formula; space group; functional; K0 [GPa]
Zn3Pd2Ba2; No. 12; r²SCAN; 54